Computed values

crystal; case; theory; remark; result
gaseous SiH(NEt2); name: (diethylamido)hydridosilicon; ωB97M-V//ωB97X-D3(BJ); "not checked against measurements; more diffuse functions might bind the anion more"; "adiabatic EA 0.00 eV; vertical detachment energy of the anion 0.06 eV"
gaseous InCp; name: (cyclopentadienyl)indium; r2SCAN-D4//ωB97X-D3(BJ); "not checked against measurements; more diffuse functions might bind the anion more; the ion is at best metastable"; "AEA (anion rearranges) -0.11 eV; VDE of the anion after isomerisation 0.24 eV"